Calculated properties

| compound | symmetry | system | theory | total spin moment per cell [μB] | max. atomic spin moment m_s [μB] |
|---|---|---|---|---|---|
| NiO | R-3m | N substituting for O, 1 in 14 | DFT-PBE | 0.997 | 1.395 |